{"formula": "Zn-for-Cu substitution at the (101)[010] symmetric tilt grain boundary in the θ phase CuAl2", "case": "solute swapped for a Cu atom 2.0 Å from the plane of the boundary, one per 0.92 nm² of boundary area", "xc": "r2SCAN", "remark": "not checked against measurements; a lower structure of the clean boundary exists", "impurity segregation energy with respect to a substitutional lattice site in bulk CuAl2 (negative if bound) [eV]": 0.04}